Relaxed structures from a DFT study of an O vacancy near the interface of SiO2 on GaN(1-100)

They can include metastable forms and reference structures, such as a clean host or a free molecule. Learned potentials proposed many of the starting structures, and made any amorphous part.

A periodic cell (Ga80H4N80O69Si35, charge +1, net moment 1 μB), relaxed in HSE06:
268
Lattice="12.7344 0 0 0 10.3688 0 -0.7418 0.9081 25.2844" pbc="T T T"
N 10.896 4.699 0.431
Ga 10.906 2.725 0.604
N 4.574 4.829 0.64
Ga 1.395 8.041 0.601
N 1.461 10.032 0.61
Ga 1.406 2.79 0.699
N 7.716 4.611 0.718
N 1.397 4.743 0.683
Ga 10.935 7.931 0.657
Ga 7.738 8.013 0.708
N 10.853 9.886 0.652
Ga 4.593 2.872 0.812
Ga 4.55 8.047 0.804
N 4.619 10.003 0.839
Ga 7.731 2.694 0.949
N 7.696 9.98 0.919
Ga 12.52 0.235 1.501
Ga 12.485 5.422 1.478
N 12.511 2.185 1.586
Ga 9.342 5.361 1.555
Ga 2.97 5.476 1.601
N 9.347 7.309 1.636
N 12.554 7.375 1.594
Ga 9.348 0.209 1.726
Ga 2.985 0.276 1.698
N 2.982 2.227 1.698
N 9.404 2.154 1.735
Ga 6.168 5.421 1.661
N 2.919 7.417 1.678
N 6.157 7.364 1.696
Ga 6.145 0.263 1.844
N 6.113 2.202 1.845
Ga 12.514 2.821 3.422
N 2.975 4.808 3.446
N 9.353 4.774 3.432
N 12.51 4.785 3.362
Ga 12.537 8.005 3.427
N 12.531 9.97 3.386
Ga 9.374 2.82 3.526
Ga 2.97 2.852 3.511
N 6.154 4.8 3.507
Ga 2.943 8.021 3.504
Ga 6.159 7.997 3.528
Ga 9.355 7.969 3.469
N 9.356 9.928 3.533
N 2.968 9.979 3.511
Ga 6.151 2.85 3.614
N 6.15 9.947 3.622
Ga 1.357 5.427 4.346
Ga 1.356 0.248 4.376
Ga 10.966 0.222 4.383
N 1.36 2.204 4.393
N 10.964 2.18 4.422
Ga 4.55 5.441 4.408
Ga 7.772 5.421 4.395
Ga 10.951 5.419 4.352
N 1.359 7.379 4.424
N 4.541 7.386 4.436
N 7.766 7.366 4.427
N 10.962 7.369 4.397
Ga 4.541 0.245 4.463
Ga 7.774 0.227 4.453
N 4.539 2.201 4.472
N 7.778 2.187 4.459
Ga 1.368 2.837 6.224
Ga 10.945 2.832 6.24
N 1.372 4.793 6.208
N 7.766 4.788 6.245
N 10.946 4.788 6.213
Ga 10.961 8.009 6.234
N 1.374 9.974 6.228
N 10.956 9.964 6.234
Ga 4.557 2.844 6.28
Ga 7.772 2.834 6.274
N 4.562 4.797 6.255
Ga 1.375 8.017 6.253
Ga 4.55 8.017 6.269
Ga 7.764 8.011 6.256
N 4.55 9.969 6.289
N 7.766 9.963 6.283
Ga 2.957 5.434 7.148
N -0.21 2.194 7.168
N 2.955 2.196 7.165
N 6.168 2.2 7.179
N 9.361 2.197 7.194
Ga -0.207 5.429 7.154
Ga 6.168 5.43 7.156
Ga 9.364 5.425 7.152
N -0.194 7.381 7.214
N 2.957 7.388 7.217
N 6.154 7.381 7.175
N 9.37 7.378 7.164
Ga -0.203 10.608 7.156
Ga 2.953 10.611 7.165
Ga 6.161 10.611 7.155
Ga 9.369 10.609 7.158
Ga -0.221 2.847 8.981
Ga 2.967 2.841 8.976
Ga 9.347 2.845 9.023
Ga 6.176 2.854 8.996
N -0.204 4.802 9.011
N 2.964 4.796 8.994
N 6.174 4.804 9.01
N 9.364 4.793 9.002
Ga 6.155 8.014 9.003
Ga 9.376 8.024 8.985
N -0.202 9.966 9.004
N 2.965 9.975 9.017
N 6.163 9.968 8.988
N 9.36 9.981 9
Ga -0.178 8.012 9.057
Ga 2.963 8.022 9.062
N 1.372 2.183 9.878
N 4.578 2.192 9.889
N 10.94 2.21 9.949
Ga 4.559 5.441 9.898
Ga 7.782 5.42 9.931
Ga 1.39 5.456 9.933
N 7.773 7.374 9.872
Ga 1.368 10.592 9.914
Ga 4.585 10.605 9.875
Ga 7.749 10.639 9.875
Ga 10.948 10.621 9.91
N 7.743 2.225 9.971
Ga 10.938 5.424 9.95
N 4.56 7.392 9.987
N 10.956 7.378 9.959
N 1.405 7.402 10.092
Ga 1.356 2.899 11.639
Ga 7.784 8.057 11.65
Ga 4.584 2.875 11.675
N 4.575 4.806 11.721
N 4.594 9.947 11.731
N 7.729 10.006 11.682
N 10.957 9.971 11.733
Ga 7.723 2.864 11.824
Ga 10.937 2.87 11.771
N 1.378 4.832 11.761
N 7.809 4.8 11.795
N 10.914 4.814 11.808
Ga 4.592 7.991 11.841
Ga 10.956 8.019 11.773
N 1.376 9.914 11.792
Ga 1.415 7.968 12.016
Ga 2.993 10.59 12.431
N 2.948 2.171 12.46
N -0.159 2.168 12.627
N 9.343 2.169 12.65
Ga 6.181 5.418 12.639
N 6.263 7.365 12.623
Ga 9.335 10.606 12.594
Ga -0.219 5.397 12.748
N 9.325 7.449 12.661
Ga -0.226 10.567 12.714
Ga 6.182 10.581 12.701
N 6.082 2.181 12.787
Ga 2.995 5.316 12.834
Ga 9.355 5.465 12.822
N -0.247 7.346 12.905
N 3.102 7.426 13.084
H 9.384 2.441 13.632
Si 2.913 2.088 14.175
Si 0.013 2.819 14.241
O 6.13 4.503 14.202
O 6.074 9.569 14.209
O 9.148 9.808 14.189
H 3.082 0.532 14.312
O -0.146 4.397 14.265
Si 6.372 7.998 14.271
Si 9.218 8.215 14.263
O -0.173 9.633 14.28
Si 5.761 2.972 14.358
Si 12.16 8.099 14.513
O 9.538 5.079 14.593
O 1.496 2.402 14.799
O 4.174 2.813 14.774
Si 3.611 7.482 14.839
O 7.829 7.639 14.897
O 10.614 7.816 14.942
O 11.641 1.976 15.045
O 5.196 7.129 14.956
O 6.44 2.18 15.555
O 3.576 8.935 15.604
O 2.858 6.36 15.739
O 0.172 7.379 15.734
Si 9.379 4.72 16.154
O 7.928 4.077 16.38
Si 11.366 2.306 16.606
O 10.439 3.595 16.626
Si 7.236 2.726 16.855
O 8.191 1.478 17.127
Si 3.843 9.143 17.232
O 0.055 2.643 17.268
O 9.522 5.869 17.274
O 10.725 1.035 17.35
Si 2.776 6.352 17.388
Si 0.082 7.541 17.36
O 0.358 9.115 17.599
O 2.732 10.264 17.601
O 3.616 7.659 17.841
O 1.244 6.531 17.862
O 5.227 9.615 17.948
O 3.402 5.043 18.079
Si 9.328 1.084 18.17
O 6.389 3.096 18.158
O 11.471 7.207 18.151
Si 1.412 9.935 18.49
Si 10.089 6.524 18.633
Si 0.445 2.452 18.826
O 9.013 10.033 18.782
O 0.798 0.907 19.098
O 1.681 3.387 19.112
O 8.944 7.53 19.145
O 9.419 2.247 19.291
Si 3.108 4.03 19.323
O 4.2 2.86 19.415
Si 5.609 9.863 19.541
Si 5.778 2.591 19.559
O 1.874 8.93 19.637
O 6.061 1.026 19.736
O 11.956 2.919 19.744
Si 8.533 8.918 19.829
O 10.417 5.602 19.942
O 6.912 8.989 19.989
Si 10.591 2.391 20.406
O 4.293 9.632 20.474
O 3.077 4.764 20.749
O 6.419 3.354 20.835
Si 2.932 8.803 20.835
O 10.873 0.909 20.939
O 3.416 7.296 20.974
O 8.162 5.31 21.174
O 5.481 5.757 21.227
O 9.389 9.123 21.205
Si 9.762 5.071 21.336
O 10.096 3.49 21.469
Si 3.891 5.893 21.533
Si 6.703 4.755 21.585
O 12.04 9.003 21.774
Si 10.69 9.919 21.788
O 2.038 9.2 22.105
O 10.339 5.748 22.723
Si 0.568 9.313 22.782
O 3.493 5.771 23.108
O 0.302 10.893 23.123
O 6.719 4.68 23.205
O 10.511 10.431 23.302
O 8.206 11.039 23.844
O 2.624 0.884 23.861
O 5.423 11.063 23.905
O 8.276 6.616 23.973
Si 9.881 6.459 24.116
O 5.628 6.814 24.144
O 0.561 8.449 24.142
Si 9.739 1.034 24.294
Si 1.093 1.291 24.272
Si 6.906 5.864 24.276
O 10.083 2.596 24.379
O 0.792 2.853 24.383
Si 4.038 6.606 24.372
O 10.455 7.913 24.383
Si 4.026 1.294 24.514
O 3.469 8.081 24.528
H 7.036 8.726 24.479
Si 6.854 1.161 24.56
O 4.07 2.886 24.559
O 6.941 2.732 24.679
H 0.688 5.982 25.001

A periodic cell (Ga80H4N80O69Si35, charge +1, net moment 1 μB), relaxed in HSE06:
268
Lattice="12.7344 0 0 0 10.3688 0 -0.7418 0.9081 25.2844" pbc="T T T"
N 10.896 4.699 0.427
Ga 10.905 2.726 0.599
N 4.576 4.828 0.642
Ga 1.393 8.047 0.602
N 1.459 10.037 0.608
Ga 1.404 2.795 0.695
N 7.715 4.613 0.711
N 1.397 4.747 0.679
Ga 10.934 7.933 0.653
Ga 7.736 8.013 0.704
N 10.85 9.888 0.655
Ga 4.592 2.873 0.81
Ga 4.548 8.046 0.795
N 4.618 10.004 0.834
Ga 7.729 2.696 0.945
N 7.695 9.98 0.916
Ga 12.518 0.239 1.5
Ga 9.341 5.364 1.549
Ga 12.484 5.426 1.473
N 12.51 2.189 1.582
Ga 2.969 5.48 1.597
N 9.345 7.312 1.631
N 12.552 7.379 1.592
Ga 9.345 0.212 1.725
Ga 2.984 0.279 1.694
N 2.981 2.23 1.694
N 9.402 2.156 1.73
Ga 6.169 5.424 1.657
N 2.918 7.421 1.674
N 6.154 7.366 1.691
Ga 6.143 0.264 1.839
N 6.112 2.203 1.841
Ga 12.511 2.828 3.417
N 2.972 4.814 3.443
N 9.35 4.78 3.428
N 12.508 4.791 3.358
Ga 12.534 8.012 3.424
N 12.528 9.977 3.384
Ga 9.371 2.826 3.52
Ga 2.968 2.858 3.506
N 6.152 4.805 3.503
Ga 2.942 8.028 3.499
Ga 6.156 8.002 3.523
Ga 9.351 7.975 3.465
N 9.351 9.934 3.533
N 2.965 9.986 3.507
Ga 6.149 2.855 3.609
N 6.147 9.952 3.618
Ga 1.354 5.435 4.341
Ga 10.949 5.427 4.345
Ga 10.963 0.23 4.381
Ga 1.353 0.256 4.372
N 1.357 2.213 4.387
N 10.961 2.187 4.415
Ga 4.547 5.448 4.403
Ga 7.768 5.428 4.39
N 1.357 7.387 4.42
N 4.538 7.393 4.433
N 7.762 7.373 4.424
N 10.959 7.377 4.393
Ga 7.769 0.233 4.453
Ga 4.539 0.253 4.459
N 4.537 2.208 4.466
N 7.775 2.193 4.453
Ga 1.365 2.847 6.216
Ga 10.941 2.842 6.231
N 1.369 4.803 6.205
N 7.759 4.798 6.24
N 10.943 4.799 6.207
Ga 1.373 8.029 6.248
Ga 10.956 8.021 6.228
N 1.37 9.985 6.223
N 10.953 9.976 6.233
Ga 7.768 2.843 6.267
Ga 4.554 2.853 6.273
N 4.558 4.807 6.252
Ga 4.547 8.029 6.266
Ga 7.758 8.022 6.253
N 4.546 9.979 6.284
N 7.758 9.974 6.285
Ga 2.953 5.446 7.142
Ga 9.359 5.438 7.141
Ga 12.523 5.442 7.145
N 2.952 2.209 7.156
N 6.164 2.21 7.17
N 9.357 2.208 7.186
N 12.52 2.206 7.158
Ga 6.163 5.443 7.151
N -0.197 7.393 7.208
N 2.953 7.397 7.213
N 6.148 7.393 7.175
N 9.366 7.39 7.157
Ga -0.204 10.619 7.157
Ga 2.949 10.622 7.163
Ga 6.151 10.62 7.163
Ga 9.363 10.62 7.155
Ga -0.228 2.856 8.967
Ga 2.965 2.852 8.965
Ga 6.173 2.861 8.985
Ga 9.343 2.857 9.013
N -0.21 4.815 9.007
N 2.96 4.812 8.996
N 6.167 4.816 9.008
N 9.357 4.806 8.987
Ga -0.184 8.037 9.048
Ga 6.148 8.036 9.003
Ga 9.37 8.043 8.976
N -0.2 9.985 9.003
N 2.959 9.987 9.005
N 6.144 9.986 8.997
N 9.353 9.998 8.998
Ga 2.959 8.042 9.055
N 1.367 2.194 9.855
N 4.574 2.203 9.871
N 10.936 2.227 9.94
Ga 7.78 5.438 9.918
Ga 10.925 5.445 9.933
Ga 1.377 5.48 9.911
Ga 4.56 5.464 9.885
N 7.768 7.391 9.866
N 10.95 7.398 9.949
Ga 1.383 10.596 9.94
Ga 4.553 10.608 9.913
Ga 10.947 10.636 9.906
Ga 7.738 10.651 9.876
N 7.741 2.239 9.96
N 4.551 7.41 9.993
N 1.401 7.421 10.088
Ga 1.342 2.89 11.604
Ga 4.595 2.866 11.648
Ga 7.782 8.08 11.643
N 4.576 4.819 11.727
N 7.717 10.025 11.687
N 10.952 9.998 11.732
Ga 7.723 2.874 11.809
Ga 10.931 2.886 11.761
N 1.36 4.849 11.759
N 7.806 4.814 11.774
N 10.898 4.832 11.785
Ga 4.584 8.046 11.844
Ga 10.946 8.05 11.76
N 1.399 9.968 11.79
N 4.53 9.99 11.754
Ga 1.397 8.037 11.997
N 2.952 2.278 12.481
N -0.16 2.199 12.627
N 9.34 2.188 12.645
Ga 6.197 5.444 12.63
N 6.258 7.386 12.612
Ga 9.327 10.623 12.596
Ga -0.254 5.438 12.721
Ga 2.983 5.385 12.67
N 9.323 7.462 12.653
Ga -0.209 10.583 12.711
Ga 2.969 10.629 12.74
Ga 6.141 10.582 12.696
N 6.085 2.193 12.768
Ga 9.345 5.478 12.814
N -0.251 7.375 12.883
N 3.101 7.329 13.105
H 9.373 2.471 13.623
Si 2.876 2.991 14.027
Si -0.007 2.882 14.23
O -0.259 4.45 14.242
O 6.187 4.512 14.182
O 6.072 9.569 14.212
O 9.164 9.816 14.19
Si 5.809 2.982 14.34
Si 6.379 8.003 14.266
Si 9.224 8.223 14.259
O -0.202 9.645 14.277
H 2.943 10.479 14.263
Si 12.157 8.108 14.502
O 9.485 5.058 14.582
O 1.528 2.648 14.783
O 4.23 2.866 14.812
O 5.227 7.093 14.943
Si 3.636 7.418 14.866
O 7.836 7.645 14.89
O 10.616 7.801 14.937
O 11.714 1.961 15.06
O 6.489 2.161 15.515
O 2.914 6.245 15.734
O 0.19 7.364 15.699
O 3.584 8.835 15.666
Si 9.367 4.696 16.146
O 7.925 4.054 16.424
Si 11.38 2.286 16.61
O 10.441 3.568 16.583
Si 7.23 2.69 16.856
O 8.177 1.442 17.149
O 10.718 1.011 17.331
O 0.045 2.63 17.314
O 9.529 5.843 17.264
Si 0.101 7.49 17.33
Si 3.855 9.062 17.279
Si 2.792 6.267 17.39
O 0.39 9.054 17.595
O 2.763 10.194 17.657
O 1.248 6.454 17.813
O 3.621 7.567 17.875
O 5.248 9.528 17.977
O 6.335 3.04 18.134
O 3.398 4.95 18.081
O 11.49 7.162 18.123
Si 9.336 1.068 18.175
Si 1.422 9.871 18.511
Si 10.102 6.503 18.619
O 9.027 10.032 18.823
Si 0.447 2.391 18.86
O 0.774 0.835 19.102
O 8.968 7.523 19.126
O 1.709 3.285 19.152
O 9.447 2.255 19.27
Si 3.109 3.98 19.361
O 4.223 2.841 19.521
Si 5.8 2.553 19.573
Si 5.624 9.822 19.561
O 6.083 0.986 19.737
O 1.872 8.863 19.664
O 11.983 2.877 19.801
Si 8.549 8.893 19.844
O 10.425 5.588 19.935
O 6.928 8.952 20.017
Si 10.587 2.379 20.421
O 4.296 9.62 20.485
O 3.023 4.781 20.747
O 6.498 3.315 20.822
Si 2.942 8.785 20.86
O 10.827 0.893 20.957
O 3.457 7.294 21.034
O 8.165 5.325 21.165
O 5.463 5.679 21.214
O 9.399 9.076 21.226
Si 9.762 5.07 21.33
O 10.081 3.486 21.47
Si 3.885 5.862 21.548
Si 6.722 4.726 21.577
O 12.046 9.001 21.777
Si 10.684 9.898 21.804
O 2.045 9.209 22.117
O 10.341 5.747 22.718
Si 0.572 9.317 22.785
O 3.492 5.733 23.125
O 0.299 10.897 23.122
O 6.742 4.67 23.198
O 10.512 10.412 23.319
O 8.206 11.038 23.841
O 2.622 0.89 23.859
O 5.421 11.063 23.901
O 8.277 6.62 23.969
Si 9.882 6.459 24.111
O 5.627 6.8 24.126
O 0.562 8.453 24.144
Si 9.739 1.03 24.296
Si 1.091 1.296 24.27
Si 6.911 5.859 24.267
O 10.086 2.591 24.375
O 0.79 2.858 24.379
Si 4.038 6.594 24.371
O 10.459 7.91 24.382
Si 4.026 1.296 24.51
O 3.471 8.07 24.522
H 7.024 8.723 24.475
Si 6.853 1.16 24.557
O 4.073 2.888 24.556
O 6.939 2.73 24.676
H 0.688 5.986 24.997

A periodic cell (Ga80H4N80O69Si35), relaxed in HSE06:
268
Lattice="12.7344 0 0 0 10.3688 0 -0.7418 0.9081 25.2844" pbc="T T T"
N 10.895 4.703 0.421
Ga 10.906 2.73 0.597
N 4.577 4.838 0.639
Ga 1.393 8.05 0.605
N 1.461 10.041 0.605
Ga 1.405 2.799 0.693
N 7.715 4.617 0.705
N 1.397 4.751 0.675
Ga 10.934 7.937 0.654
Ga 7.737 8.02 0.703
N 10.851 9.892 0.651
Ga 4.594 2.88 0.809
Ga 4.55 8.056 0.802
N 4.62 10.012 0.831
Ga 7.731 2.701 0.944
N 7.696 9.988 0.91
Ga 12.519 0.243 1.502
Ga 9.34 5.367 1.548
Ga 12.484 5.428 1.474
N 12.511 2.193 1.577
Ga 2.969 5.484 1.599
N 9.344 7.316 1.628
N 12.551 7.382 1.59
Ga 9.346 0.216 1.726
Ga 2.986 0.285 1.695
N 2.982 2.236 1.688
N 9.403 2.161 1.726
Ga 6.17 5.429 1.658
N 2.919 7.426 1.673
N 6.157 7.372 1.689
Ga 6.145 0.271 1.84
N 6.113 2.21 1.837
Ga 12.511 2.829 3.418
N 2.972 4.816 3.438
N 9.349 4.781 3.42
N 12.507 4.793 3.351
Ga 12.533 8.013 3.426
N 12.528 9.978 3.379
Ga 9.372 2.828 3.521
Ga 2.968 2.859 3.507
N 6.153 4.807 3.497
Ga 2.942 8.03 3.503
Ga 6.157 8.005 3.526
Ga 9.351 7.977 3.468
N 9.351 9.936 3.528
N 2.966 9.988 3.503
Ga 6.149 2.857 3.61
N 6.148 9.955 3.613
Ga 1.354 5.435 4.343
Ga 10.948 5.426 4.346
Ga 10.963 0.23 4.384
Ga 1.353 0.256 4.376
N 1.357 2.213 4.381
N 7.776 2.194 4.448
N 10.961 2.188 4.41
Ga 4.547 5.449 4.405
Ga 7.768 5.429 4.392
N 1.357 7.387 4.415
N 4.539 7.394 4.428
N 7.763 7.374 4.421
N 10.958 7.377 4.389
Ga 7.769 0.234 4.457
Ga 4.539 0.253 4.463
N 4.538 2.209 4.46
Ga 1.364 2.843 6.22
Ga 10.941 2.839 6.235
N 1.367 4.8 6.195
N 4.558 4.804 6.242
N 7.759 4.795 6.232
N 10.94 4.796 6.198
Ga 10.957 8.018 6.234
N 1.37 9.982 6.218
N 10.952 9.972 6.227
Ga 4.553 2.849 6.276
Ga 7.767 2.84 6.27
Ga 1.372 8.025 6.253
Ga 4.545 8.025 6.27
Ga 7.757 8.019 6.259
N 4.545 9.976 6.279
N 7.758 9.971 6.28
N 2.951 2.204 7.148
Ga 2.952 5.439 7.146
Ga 9.357 5.432 7.145
Ga 12.521 5.436 7.148
N 6.164 2.205 7.164
N 9.357 2.203 7.182
N 12.519 2.201 7.153
Ga 6.162 5.437 7.155
N -0.198 7.389 7.204
N 2.953 7.393 7.206
N 6.147 7.388 7.171
N 9.365 7.385 7.154
Ga -0.204 10.614 7.163
Ga 2.948 10.617 7.17
Ga 6.149 10.616 7.169
Ga 9.363 10.615 7.16
Ga -0.224 2.85 8.975
Ga 2.963 2.843 8.97
Ga 9.343 2.848 9.019
Ga 6.168 2.854 8.99
N -0.214 4.808 8.992
N 2.956 4.802 8.98
N 6.165 4.808 8.995
N 9.353 4.798 8.982
Ga 6.14 8.025 9.012
Ga 9.369 8.032 8.984
N -0.201 9.976 8.997
N 2.957 9.977 8.999
N 6.143 9.976 8.993
N 9.353 9.988 8.994
Ga -0.178 8.027 9.057
Ga 2.958 8.032 9.063
N 1.366 2.18 9.848
N 4.573 2.189 9.861
N 10.935 2.216 9.938
Ga 7.772 5.423 9.921
Ga 10.926 5.43 9.934
Ga 1.38 5.467 9.925
Ga 4.55 5.451 9.9
N 7.766 7.378 9.862
N 10.951 7.386 9.946
Ga 4.549 10.596 9.925
Ga 7.736 10.64 9.879
Ga 10.949 10.626 9.91
N 7.741 2.227 9.954
N 4.549 7.402 9.99
Ga 1.383 10.584 9.951
N 1.402 7.413 10.084
Ga 1.366 2.884 11.612
Ga 4.571 2.861 11.649
Ga 7.773 8.062 11.645
N 1.35 4.841 11.729
N 4.571 4.811 11.7
N 7.717 10.007 11.683
N 10.953 9.983 11.729
Ga 7.714 2.858 11.814
Ga 10.941 2.87 11.771
N 7.799 4.798 11.772
N 10.89 4.817 11.779
Ga 10.955 8.035 11.763
N 1.398 9.945 11.784
N 4.523 9.968 11.753
Ga 4.56 8.02 11.861
Ga 1.426 8.011 12.021
N 2.954 2.26 12.492
N -0.157 2.18 12.62
N 9.34 2.171 12.64
Ga 6.167 5.412 12.619
N 6.253 7.364 12.611
N 9.323 7.448 12.647
Ga 9.326 10.606 12.593
N 6.089 2.171 12.75
Ga -0.238 5.409 12.702
Ga -0.197 10.569 12.707
Ga 6.128 10.567 12.686
Ga 2.974 5.26 12.841
Ga 9.339 5.463 12.801
Ga 2.962 10.662 12.754
N -0.249 7.353 12.885
N 3.098 7.312 13.125
H 9.369 2.451 13.62
Si 2.899 3.169 14.01
Si 0.036 2.864 14.225
O -0.284 4.425 14.229
O 6.138 4.48 14.174
O 6.089 9.554 14.206
O 9.174 9.796 14.189
H 2.902 10.36 14.246
Si 5.775 2.94 14.331
Si 6.38 7.985 14.26
Si 9.225 8.203 14.253
O -0.222 9.626 14.274
Si 12.153 8.086 14.496
O 9.449 5.056 14.578
O 1.559 2.642 14.753
O 4.228 2.726 14.795
Si 3.637 7.432 14.869
O 7.838 7.629 14.89
O 10.612 7.773 14.936
O 5.227 7.091 14.954
O 11.749 1.944 15.063
O 6.543 2.163 15.49
O 0.184 7.364 15.714
O 3.614 8.848 15.686
O 2.914 6.297 15.787
Si 9.352 4.701 16.139
O 10.394 3.536 16.549
O 7.901 4.101 16.474
Si 11.383 2.296 16.591
Si 7.237 2.701 16.841
O 8.207 1.469 17.143
O 10.749 1.023 17.349
O 0.02 2.708 17.317
O 9.578 5.843 17.257
Si 0.109 7.521 17.337
Si 3.873 9.094 17.286
Si 2.801 6.319 17.429
O 0.404 9.09 17.58
O 2.785 10.231 17.668
O 1.255 6.501 17.856
O 3.626 7.619 17.927
O 5.266 9.562 17.992
O 6.324 3.003 18.122
O 3.414 5.007 18.133
O 11.5 7.208 18.148
Si 9.355 1.084 18.17
Si 1.428 9.918 18.494
Si 10.118 6.518 18.612
Si 0.438 2.442 18.85
O 9.033 10.048 18.817
O 0.776 0.886 19.069
O 8.971 7.531 19.114
O 1.69 3.347 19.151
O 9.454 2.261 19.279
Si 3.112 3.989 19.366
O 4.197 2.817 19.479
Si 5.778 2.55 19.562
Si 5.63 9.826 19.578
O 1.848 8.929 19.676
O 6.069 0.993 19.793
O 11.985 2.903 19.82
Si 8.56 8.903 19.833
O 10.427 5.602 19.935
O 6.942 8.962 20.024
Si 10.592 2.391 20.427
O 4.308 9.582 20.503
O 6.452 3.358 20.799
O 3.069 4.722 20.793
Si 2.928 8.781 20.849
O 10.841 0.906 20.965
O 3.377 7.261 20.982
O 8.16 5.335 21.159
O 5.467 5.744 21.222
O 9.414 9.083 21.215
Si 9.758 5.081 21.325
O 10.072 3.497 21.473
Si 3.879 5.871 21.545
Si 6.707 4.757 21.564
O 12.054 9.004 21.777
Si 10.694 9.905 21.8
O 2.055 9.192 22.131
O 10.339 5.757 22.713
Si 0.579 9.313 22.788
O 3.489 5.763 23.124
O 0.307 10.895 23.121
O 6.728 4.68 23.186
O 10.515 10.415 23.317
O 8.208 11.046 23.835
O 2.626 0.899 23.855
O 5.424 11.075 23.896
O 8.274 6.62 23.96
Si 9.879 6.464 24.109
O 5.63 6.812 24.126
O 0.559 8.451 24.148
Si 9.742 1.034 24.293
Si 1.094 1.299 24.269
Si 6.907 5.862 24.262
O 10.09 2.595 24.371
O 0.789 2.861 24.374
Si 4.041 6.611 24.374
O 10.452 7.917 24.379
Si 4.028 1.305 24.509
O 3.479 8.089 24.523
H 7.029 8.733 24.473
Si 6.857 1.17 24.553
O 4.075 2.897 24.552
O 6.945 2.74 24.67
H 0.688 5.993 24.993
